Calculated properties

According to PBE, the (0 1 0) surface of orthorhombic SnBa2 (Pnma) (5.7 Å film) has a nearest-neighbor distance averaged over all atoms of 3.421 Å, a film thickness (nucleus to nucleus) of 3.278 Å and a separation of the closest pair of atoms of 3.421 Å.

At the PBEsol level, the (0 1 0) surface of orthorhombic CoFe2 (Fmmm) (6.0 Å film) shows a nearest-neighbor distance averaged over all atoms of 2.389 Å, a film thickness (nucleus to nucleus) of 3.969 Å and a separation of the closest pair of atoms of 2.353 Å.